We ran r2SCAN on LaNiIrAs2 (space group P4/nmm) and found that its CIE 1976 lightness is 67, its a* (CIELAB colour) is 6, its b* coordinate in CIELAB colour space is -3 and its colour coordinate C* (CIELAB) is 7. We ran r2SCAN on SrPtGa6 (space group P4/mmm) and found that its CIE 1976 lightness is 79, its a* (CIELAB colour) is 1, its b* coordinate in CIELAB colour space is 0.00 and its colour coordinate C* (CIELAB) is 1. When ScNiRhSn (space group F-43m) is calculated with r2SCAN, the CIE 1976 lightness is 72, the a* (CIELAB colour) is -1, the b* coordinate in CIELAB colour space is 1 and the colour coordinate C* (CIELAB) is 1. When Sr2Mg4Au3In (space group P-4m2) is calculated with r2SCAN, the CIE 1976 lightness is 91, the a* (CIELAB colour) is -3, the b* coordinate in CIELAB colour space is 8 and the colour coordinate C* (CIELAB) is 8.